Task: estimate the r²SCAN result for the IrAl (CsCl type) fault set up as an APB on (1 1 0) with shift vector 1/2[1 -1 1] and ending at a shift close to [0.67 -0.67 0.5] (remark: it slid to another displacement vector as it relaxed).
Answer: excess volume per unit interface area 0.19 Å, closest Al-Al approach 2.82 Å, minimum Al-Ir distance 2.53 Å and closest Ir-Ir approach 2.92 Å

Q: What does RPBE//r2SCAN+rVV10 give for the reaction AsH3(g) → AsH2* + H* (dissociative adsorption) at two neighbouring rebonded atoms at a step's foot (bare Si and bare Si) on otherwise hydrogen-covered silicon (001)-(2×1) surface with SB steps in the rebonded configuration (periodic surface cell, 4.73 nm²) (remark: not checked against measurements)?
A: The E<sub>ads</sub> of the unreacted molecule (negative = bound) is -0.36 eV and the reaction energy from separated reactants to product is -2.29 eV.

Task: estimate the ωB97M-V/C-PCM//B3LYP-D4 result for Sn–N bond cleavage in Sn(OH)<sub>3</sub>-NHSn(OH)<sub>3</sub> (a cluster model of an oxidized tin nitride surface) by HF in aqueous solution (microsolvated by 3 extra waters, 1 mol/L etchant, metal binds the entering ligand first) (remark: this method missed its lab check; the change with temperature is unreliable; the metal has fewer neighbors than in many solids, so may react far more easily than its film; the metal may hold too few waters; ωB97M-V's barriers on metals are below measured ones; forms with a further bridge, which can be much lower, were left out).
Answer: log10 of the Eyring rate constant per bond (s⁻¹) at 80 °C and 1 M etchant 4.9

Task: estimate the r2SCAN ΔSCF result for an O atom (neighbours Ga at 1.81 Å (which has 4 O), Zn at 1.91 Å (4 O), In at 2.13 Å (5 O); 2.66 Å from the defect) at interstitial H (charge -1; as H on metal; nearest metals In at 1.8 Å, Zn at 2.7 Å, Zn at 2.7 Å, Ga at 2.9 Å and Ga at 3.3 Å) in low-density a-InGaZnO<sub>4</sub> (ρ = 5.24 g/cm³) (remark: not checked against measurements; a learned potential made the glass; usually not the lowest form at this charge; without the cell's charged background, about 0.2 eV higher per unit of positive charge).
Answer: O 1s core-level shift (CLS) from the mean O binding energy in the pristine film -0.38 eV

Task: estimate the r2SCAN+rVV10 result for layered hexagonal phase of AlN with a lutetium cation fraction of 33.3%, constrained to stay flat (wz (0001) in-plane lattice, ε<sub>∥</sub> = -1%, 1 SQS, Al<sub>32</sub>Lu<sub>16</sub>N<sub>48</sub>).
Answer: ECN(Al) 3.3, mean bond distance of Al to its bonded neighbours 1.830 Å, ECN(Lu) 4.2, mean bond distance of Lu to its bonded neighbours 2.119 Å, ECN(N) 3.0 and mean bond distance of N to its bonded neighbours 1.877 Å

Task: estimate the optB88-vdW//rev-vdW-DF2 result for CH<sub>3</sub>C(O)NCH<sub>2</sub>* → CH<sub>3</sub>C(O)NCH* + H* on Ru(10-15) (remark: not checked against measurements).
Answer: ΔE<sub>rxn</sub> (species adsorbed separately) 0.04 eV

Task: estimate the r2SCAN+rVV10//rev-vdW-DF2 result for Al(CH3)2Cl adsorbed on Al-terminated θ-CuAl2(001) precovered with 2.2 acac per nm² (1.83 nm² cell, acac: acetylacetonate) (remark: the same calculation in rev-vdW-DF2 missed its lab check on clean surfaces; the surface itself rearranges; the layer has a lower arrangement that the search missed).
Answer: chemisorption or physisorption energy (negative if bound) -1.57 eV

Task: estimate the HSE06 on r2SCAN geometries result for an O atom (bonded to 3 In and 1 Zn; to 3 In without the defect; 2.46 Å from the defect) at interstitial H (charge -1; as H on metal; nearest metals In at 2.0 Å, In at 2.0 Å, In at 2.7 Å, In at 3.1 Å and In at 3.2 Å) in amorphous ternary oxide containing indium and zinc in a mole ratio of 5 to 1 (remark: such values missed their lab check; a learned potential made the glass; usually not the lowest form at this charge; includes a lasting rearrangement of the glass).
Answer: ¹⁷O quadrupole coupling constant (C_Q) -2.66 MHz

Task: estimate the r2SCAN+rVV10 result for the etch step (*O)SiF3 + H2O(g) + H2O(g) → *OH + H2O(g) + SiF3(OH)(g) (H2O breaking the last Si-O back bond, with a second H2O as the proton's relay; once the site has reacted with 2 HF) on amorphous SiO2 with 4.1 OH per nm² (at the Si that starts bonded to F at 1.56, F at 1.57, F at 1.57 and O at 1.60 Å, whose 1.60 Å bond breaks, 1.45 nm² cell) (remark: this method missed its lab check on barriers; one patch of a glass that a learned potential made; one site of one small amorphous model; the surface is metastable, as it has a lower form).
Answer: reaction barrier measured from the adsorbed initial state 0.72 eV, energy of the transition state with respect to the infinitely separated reactants -0.62 eV, E<sub>a</sub>,rev (from adsorbed products) 0.27 eV and overall energy barrier (largest increase from any state to a subsequent one, including desorption) 1.49 eV

Task: estimate the r2SCAN+rVV10 result for the reaction O-HfCl3* + H2O → O-HfCl2(OH)* + HCl (co-reactant's ligand exchange; following O-H* + HfCl4 → O-HfCl3* + HCl; the grafted Hf is bonded to one O and two OH of the surface) on hydroxylated h-La<sub>2</sub>O<sub>3</sub>(0001) with 10.0 OH/nm² (periodic surface cell, 1.20 nm²) (remark: not checked against measurements).
Answer: E<sub>ads</sub> of the unreacted molecule (negative = bound) -0.96 eV, energy of reaction between isolated reactants and isolated products 0.57 eV, reaction energy excluding product desorption (separated reactants to adsorbed products) -0.04 eV and product desorption energy 0.61 eV

Task: estimate the r2SCAN+rVV10 result for the reaction hexyne → C6H9* + H* (by C-H scission; hexyne = 3-hexyne) on OH-terminated a-WO<sub>3</sub> (4.1 OH/nm²) as a model for tungsten native oxide (simulation cell cross-section 1.46 nm²) (remark: this method missed its lab check on barriers; a lower path may exist; a spin crossing wasn't calculated; its electronic state is in doubt; one patch of a glass that a learned potential made).
Answer: energy barrier with respect to the adsorbed state 2.00 eV and energy of the transition state with respect to the separated reactants 1.09 eV

Task: estimate the B3LYP-D4/C-PCM result for the wet-etch step in which aqueous H<sub>2</sub>F<sub>3</sub>⁻ breaks the Si-O bond of the SiO<sub>2</sub> cluster model Si(OSiH<sub>3</sub>)<sub>2</sub>F-OSiH<sub>3</sub> (extra explicit waters: 3, etchant: 1 M, mechanism: associative) (remark: this method missed its lab check).
Answer: Gibbs energy change at 25 °C on going from the structure at the foot of the ωB97M-V barrier to the one at its top 62.4 kJ/mol